DFT results

At the r2SCAN+rVV10 level, trisilylamine adsorbed on hydroxylated monoclinic HfO2(-111), with 2.3 terminal OH and 2.3 bridging OH per nm² (non-dissociative adsorption, θ = 0.76 nm⁻²) (remark: not checked against measurements) shows a binding energy to the surface (negative if bound) of -1.36 eV.

According to ωB97M-V//r2SCAN+rVV10, pyridine adsorbed on a free monolayer of MoS2 (non-dissociative adsorption, θ = 0.72 nm⁻²) (remark: not checked against measurements) has a binding energy to the surface (negative if bound) of -0.58 eV.

According to optB88-vdW//rev-vdW-DF2, Al(CH3)3 adsorbed on Al-terminated RuAl(100) precovered with 14.9 Al per nm² (1.07 nm² cell) (remark: the same calculation in rev-vdW-DF2 missed its lab check on clean surfaces; an adsorbed state may be short-lived; the layer is metastable) has a ΔE_ads (negative for stable adsorption) of -0.65 eV.

According to optB88-vdW//rev-vdW-DF2, atomic I adsorbed on Al-terminated θ-CuAl2(001) precovered with 8.2 Cl per nm² (1.46 nm² cell) (remark: the same calculation in rev-vdW-DF2 missed its lab check on clean surfaces; the surface itself rearranges; the layer rearranges into a higher form than its reference, and a lower one may exist) has a ΔE_ads (negative for stable adsorption) of -2.29 eV and a ΔΔE_ads vs. clean surface (positive = weaker binding) of 0.54 eV.